With r2SCAN+SOC, we obtain for ordered Ru₂Ge₀.₅Si₀.₅ (space group P4/mmm) (keeping the Pt₄GeSi lattice) a calculated energy band gap of 0.0 eV.

Calculations on calcium aluminum telluride (CaAl₂Te₄) (space group P4/nbm) (-1% biaxial strain parallel to (001)) with r2SCAN+D4 yield a calculated energy band gap of 1.7 eV.

Calculations on Pb2AlNbO6 (space group Fm-3m) with DFT-HSE06 yield a calculated energy band gap of 3.7 eV.

With HISS, we obtain for zirconium hafnium carbide (Zr₂HfC₃) (space group Immm) a calculated energy band gap of 0.0 eV.

Calculations on SnZnSe2 (space group R3m) with rVV10 yield a calculated energy band gap of 0.6 eV.

Calculations on francium manganese iodide (Fr₂MnI₆) (space group Fm-3m) with DFT-r2SCAN yield a calculated energy band gap of 0.0 eV.

Calculations on ScHf3N4 (space group Pm-3m) with DFT-HSE06 yield a calculated energy band gap of 0.0 eV.

Calculations on the Mg-Hf-Ag compound MgHfAg₄ (space group Cmmm) with WC yield a calculated energy band gap of 0.0 eV.

With r2SCAN+D3(BJ), we obtain for K₂TeO₄ (space group I4/mmm) a calculated energy band gap of 2.0 eV.

Calculations on Ga2AsN (space group P-4m2) with DFT-PBEsol yield a calculated energy band gap of 0.0 eV.

Calculations on ordered Ga₀.₂₅Al₀.₇₅Sb₀.₂₅As₀.₇₅ (space group P3m1) with DFT-HSE06 yield a calculated energy band gap of 0.7 eV.

Calculations on ordered In₀.₅Ga₀.₅S (space group R3m) (keeping the InGaSe₂ lattice) with TASK yield a calculated energy band gap of 1.7 eV.

Calculations on the Ni-Cu-In compound Ni₂CuIn (space group I4/mmm) with DFT-HSE06 yield a calculated energy band gap of 0.0 eV.

In experiments on SnZnP2 (I-42d), the band gap is 1.66 eV (298 K, direct). Calculations on chalcopyrite SnZnP₂ (space group I-42d) with DFT (LDA) yield a calculated energy band gap of 0.7 eV.

Calculations on the Mn-Al-Pd compound MnAl₂Pd₉ (space group P-3m1) with PBEsol+DMFT yield a calculated energy band gap of 0.0 eV.

With PBEsol+DMFT, we obtain for tungsten zirconium molybdenum sulfide (W₂ZrMoS₈) (space group P3m1) a calculated energy band gap of 0.0 eV.

With DFT (LDA), we obtain for ordered Mg₀.₅Cd₀.₂₅Zn₀.₂₅O (space group R-3m) a calculated energy band gap of 2.0 eV.

With DFT-HSE06, we obtain for GaAl5P3As3 (space group P3m1) a calculated energy band gap of 2.2 eV.

In experiments on ZnS (P63mc), the band gap is 3.91 eV (2H, 2 K, gap at Gamma). With M06-SX, we obtain for wurtzite ZnS (space group P63mc) a calculated energy band gap of 3.6 eV.

With r2SCAN+D3(BJ)-ATM, we obtain for LaAgOSe (space group P4/nmm) (+1% uniaxial strain along [001]) a calculated energy band gap of 1.7 eV.

With DFT-HSE06, we obtain for In₂STe₂ (space group I4₁md) a calculated energy band gap of 1.9 eV.

Calculations on ScGe₂InSe₅ (space group P3m1) (keeping the ScGe₂BiSe₅ lattice) with DFT-HSE06 yield a calculated energy band gap of 0.0 eV.

When ScYO3 (phase not stated) is measured, the band gap is 5.8 eV (film, co-sputtered on Ge). Calculations on scandium yttrium oxide (ScYO₃) (space group R-3) with DFT-r2SCAN yield a calculated energy band gap of 5.0 eV.

In the lab, unstrained Ca3N2 (α, anti-bixbyite, Ia-3) shows a band gap of 1.55 eV. With SOGGA, we obtain for calcium nitride (Ca₃N₂) (space group P-3m1) (-1.2% biaxial strain parallel to (10-10)) a calculated energy band gap of 1.7 eV.

With DFT-HSE06, we obtain for AlBN₂ (space group R3m) (4.5 GPa) a calculated energy band gap of 4.6 eV.

Calculations on CsBrF2 (space group R-3m) (+1.5% biaxial strain in the (0001) plane, other dimensions held) with MS0 yield a calculated energy band gap of 3.9 eV.

Calculations on CaNiF6 (space group R-3) (+3% uniaxial strain along [1-100]) with DD-r2SCANH yield a calculated energy band gap of 6.7 eV.

Calculations on ordered CdS₀.₄Se₀.₄Te₀.₂ (space group Imm2) with AK13 yield a calculated energy band gap of 1.9 eV.

Calculations on Li3Lu2ScPt3Sn3 (space group Imm2) (on the lattice of Li3Lu2ScPt3Ge3) with DFT-HSE06 yield a calculated energy band gap of 1.3 eV.

With r2SCAN+D3(BJ)-ATM, we obtain for HfSeTe (space group P3m1) (remark: doubtful: the gap is so narrow that the bands may be crossed or inverted) a calculated energy band gap of 0.1 eV.

With DFT-HSE06, we obtain for NaLi2TaO4 (space group C2/m) a calculated energy band gap of 4.7 eV.

With DFT-HSE06, we obtain for the Mg-Ti-Cu-Zn compound MgTiCuZn (space group F-43m) (+2% biaxial strain parallel to (110)) a calculated energy band gap of 0.0 eV.